NbW3S3Se5 (Pm, No. 6), neutral Nb self-interstitial, vs. pure elements, 24 atoms/cell; optB88-vdW (remark: doubtful: it includes the strain energy of another functional's geometry); energy of formation 1.4 eV
TaMo8 (1 1 0) (I4/mmm, No. 139), 20.0 Å thick; r2SCAN; mean distance to the closest neighbouring atom 2.698 Å; film thickness measured between the outermost atomic centers 17.82 Å; shortest interatomic distance 2.657 Å
calcium titanate-type magnesium aluminium oxide; HSE06; computed maximum bandgap in the neighbourhood of the Fermi energy 7.127 eV; computed HOMO-LUMO gap 7.127 eV
RbLi2YCl6 (R-3, No. 148), neutral vacancy on the Cl sublattice, vs. pure elements, 40 atoms/cell; WC (remark: doubtful: it includes the strain energy of another functional's geometry); energy of formation 4.9 eV